First-principles data

I⁻ formation from gaseous PbI<sub>4</sub> by electron-induced ion-pair dissociation, leaving a rearranged PbI<sub>3</sub>⁺ fragment
functional: r2SCAN-D4//ωB97X-D3(BJ)
remark: not checked against measurements
thermochemical threshold energy at 0 K: 6.40 eV

gas-phase DEA channel SiH(CF<sub>3</sub>) + e⁻ → SiH + CF<sub>3</sub>⁻
functional: r2SCAN-D4//ωB97X-D3(BJ)
remark: not checked against measurements
thermochemical threshold energy at 0 K: 1.27 eV

gas-phase ion-pair dissociation e⁻ + WCl<sub>3</sub>Br → WCl<sub>2</sub>Br⁺ + Cl⁻ + e⁻
functional: B2GP-PLYP-D3(BJ)//ωB97X-D3(BJ)
remark: not checked against measurements; a ground state's spin is unsure
thermochemical threshold energy at 0 K: 8.45 eV

process e⁻ + Cd(OH)<sub>2</sub> → Cd(OH)⁻ + OH (DEA, gas phase)
functional: CCSD(T)//ωB97X-D3(BJ)
remark: not checked against measurements
thermochemical threshold energy at 0 K: 1.72 eV